Compound & Space group & System & Theory & Result \\
\hline
triclinic C$_{12}$H$_{8}$N$_{2}$O$_{4}$ & #2 & 1 GPa & HSEsol & computed smallest valence-to-conduction band gap at the same k-point 3.501 eV; harmonic mean of the directional hole effective masses 3.724 m₀ \\
elpasolite Cs$_{2}$NaScCl$_{6}$ & - & +2% (001) biaxial strain, out-of-plane dimension fixed & HSE & computed smallest valence-to-conduction band gap at the same k-point 5.545 eV; strain energy per atom 3.288 meV atom⁻¹; mean in-plane normal stress in the tension-positive convention 0.820 GPa \\